intermetallic Na6Au2Ga [R-3m, No. 166] was studied in DFT-r2SCAN, where its states at the Fermi level equals 0.43 per eV per atom. Within DFT-r2SCAN, Y2Pd4In3 [Cmce] is found to have a states at the Fermi level of 0.51 per eV per atom.